Simulation summary

DFT-LDA run on P21/c Hf0.5Zr0.5O2 with 3.12% of the cations replaced by Ca, charge-balanced by O vacancies at 1.56% site concentration, clamped to the polar phase's (001) plane at -1% biaxial strain, in its own lowest orientation, one quasi-random Zr16Hf15CaO63 cell (remark: not checked against measurements) finished: mean static permittivity (at fixed strain) = 17.7, static permittivity normal to the film (at fixed strain, with its long axis along the film's normal and its twofold axis in the film's plane) = 15.0, mean optical permittivity = 5.10, lowest principal static permittivity (at fixed strain) = 14.8, middle principal static permittivity (at fixed strain) = 18.8, highest principal static permittivity (at fixed strain) = 19.6
DFT (PBEsol) run on Zr-doped m-HfO2 (P21/c, 50% of cation sites) with layer-by-layer dopant filling of adjacent cation planes normal to the polar phase's c axis, stress-free, Hf16Zr16O64 cell finished: mean static permittivity (at fixed strain) = 19.4, lowest principal static permittivity (at fixed strain) = 15.9, middle principal static permittivity (at fixed strain) = 20.1, highest principal static permittivity (at fixed strain) = 22.2
DFT-LDA run on P21/c ZrO2 with 6.25% of the cations replaced by Lu, charge-balanced by O vacancies at 1.56% site concentration, clamped to the polar phase's (001) plane at 0% biaxial strain, in its own lowest orientation, one quasi-random Zr30Lu2O63 cell (remark: not checked against measurements) finished: mean static permittivity (at fixed strain) = 19.0, static permittivity normal to the film (at fixed strain, with its long axis along the film's normal and its twofold axis in the film's plane) = 15.9, mean optical permittivity = 5.24, lowest principal static permittivity (at fixed strain) = 15.7, middle principal static permittivity (at fixed strain) = 20.1, highest principal static permittivity (at fixed strain) = 21.1
hybrid DFT (HSE06) run on baddeleyite-type (P21/c) ZrO2 with Ge substituting 6.25% of the cations and uncompensated vacancies on 3.12% of the O sites, stress-free, one quasi-random Zr30Ge2O62 cell (remark: not checked against measurements) finished: mean static permittivity (at fixed strain) = 19.6, mean optical permittivity = 4.59, lowest principal static permittivity (at fixed strain) = 17.1, middle principal static permittivity (at fixed strain) = 20.1, highest principal static permittivity (at fixed strain) = 21.4
r²SCAN+rVV10 with PBEsol's Born charges and ε∞ run on anatase TiO2 with 1 Ba for Ti and 2 Ta for Ti in 8 formula units, lowest arrangement found, stress-free, space group P2, the ideal anatase cell's axes a ≤ b, single domain at 0 K and fixed strain (remark: this method missed its lab check) finished: mean static permittivity = 30.7, static permittivity along a = 34.8, static permittivity along b = 34.8, static permittivity along c = 22.6
hybrid DFT (HSE06) run on polar Pca2₁ Hf0.5Zr0.5O2 containing Ni on 6.25% of cation sites together with compensating O-site vacancies on 3.12% of O sites, stress-free, one quasi-random Hf15Zr15Ni2O62 cell finished: mean static permittivity (at fixed strain) = 22.5, static permittivity along the long axis a (at fixed strain) = 19.3, static permittivity along b (at fixed strain) = 23.3, static permittivity along the polar axis c (at fixed strain) = 24.9
r²SCAN+rVV10 run on polar orthorhombic (Pca21) HfO2 with Sr on 9.38% of the cation sites and compensating vacancies on 4.69% of the O sites, stress-free, one quasi-random Hf29Sr3O61 cell (remark: the polar phase is strongly distorted) finished: mean static permittivity (at fixed strain) = 26.3, static permittivity along the long axis a (at fixed strain) = 21.1, static permittivity along b (at fixed strain) = 25.5, static permittivity along the polar axis c (at fixed strain) = 32.2
DFT (r2SCAN) run on P21/c monoclinic Hf0.5Zr0.5O2 with 6.25% Al and 6.25% Sc cation-site substitution and 3.12% compensating O-site vacancies, stress-free, one quasi-random Hf14Zr14Al2Sc2O62 cell finished: mean static permittivity (at fixed strain) = 18.7, lowest principal static permittivity (at fixed strain) = 15.9, middle principal static permittivity (at fixed strain) = 19.4, highest principal static permittivity (at fixed strain) = 20.9
r²SCAN+rVV10 run on monoclinic HfO2 (P21/c) missing 3.12% of its O atoms, with the resulting vacancies uncompensated, clamped to the polar phase's (001) plane at 0% biaxial strain, in its own lowest orientation, Hf32O62 cell (remark: not checked against measurements) finished: mean static permittivity (at fixed strain) = 17.6, static permittivity normal to the film (at fixed strain, with its long axis along the film's normal and its twofold axis in the film's plane) = 14.7, mean optical permittivity = 5.04, lowest principal static permittivity (at fixed strain) = 14.4, middle principal static permittivity (at fixed strain) = 18.9, highest principal static permittivity (at fixed strain) = 19.6
r²SCAN+rVV10 run on monoclinic (P21/c) Hf0.5Zr0.5O2 with Ti on 6.25% of the cation sites, clamped to the polar phase's (001) plane at 0% biaxial strain, in its own lowest orientation, one quasi-random Hf15Zr15Ti2O64 cell (remark: not checked against measurements) finished: mean static permittivity (at fixed strain) = 19.8, static permittivity normal to the film (at fixed strain, with its long axis along the film's normal and its twofold axis in the film's plane) = 16.3, mean optical permittivity = 4.89, lowest principal static permittivity (at fixed strain) = 15.8, middle principal static permittivity (at fixed strain) = 21.5, highest principal static permittivity (at fixed strain) = 22.3
DFT (PBEsol) run on P21/c monoclinic Hf0.5Zr0.5O2 with 3.12% Al and 3.12% Y cation-site substitution and 1.56% compensating O-site vacancies, stress-free, one quasi-random Hf15Zr15AlYO63 cell finished: mean static permittivity (at fixed strain) = 19.6, lowest principal static permittivity (at fixed strain) = 16.5, middle principal static permittivity (at fixed strain) = 20.6, highest principal static permittivity (at fixed strain) = 21.6
DFT (PBEsol) run on HfO2 in the tetragonal P42/nmc phase with 9.38% scandium and 9.38% phosphorus substitution on the cation sublattice, stress-free, one quasi-random Hf26Sc3P3O64 cell (remark: the same calculation in r2SCAN+rVV10 missed its lab check; the tetragonal cell is distorted, and is tetragonal only on average; the cell is held, and may deform if free) finished: mean static permittivity (at fixed strain) = 34.7, lowest principal static permittivity (at fixed strain) = 23.4, middle principal static permittivity (at fixed strain) = 33.3, highest principal static permittivity (at fixed strain) = 47.5